We ran r²SCAN on Hg1 Te6 Zn5 [Cm, monoclinic] (-3% (100) biaxial strain) and found that its maximum first-shell bond length around tellurium is 2.787 angstrom and its out-of-plane strain normal to (100) is 1.933 %.

We ran r2SCAN+rVV10 on Mo4 S3 Te5 [Cm, monoclinic] (under uniaxial strain of -1.2% in the [010] direction) and found that its maximum first-shell bond length around tellurium is 2.740 angstrom and its mean transverse normal strain is 0.243 %.